At the AM05 level, NbZr2C2N(10-10) (space group P-3m1) (5.6 Å film) shows a calculated band gap of 0.00 eV.